{"formula": "two-layer pseudowollastonite (CaSiO3)", "sg": "C2/c", "case": "(10-1) surface, atoms: as cut, against: GaN", "xc": "band alignment (HSE06, as a correction to r²SCAN)", "ΔEc relative to GaN (HSE06) [eV]": 0.89, "Ev(GaN) − Ev at the HSE06 level [eV]": 2.45, "lower of the HSE06 electron and hole injection barriers from GaN [eV]": 0.89}